VGe (space group P213, No. 198) | WC | average DOS within approximately ±0.2 eV of the Fermi level: 0.540 states/eV per atom